First-principles data

BLYP run on In6PAs5 in #8 finished: theoretical gap between filled and empty levels = 0.000 eV
GGA-PBEsol run on KAlSb4 in #62, Te atom occupying a Sb lattice site (site 3 of 4), 3.12% Te-doped finished: theoretical gap between filled and empty levels = 0.000 eV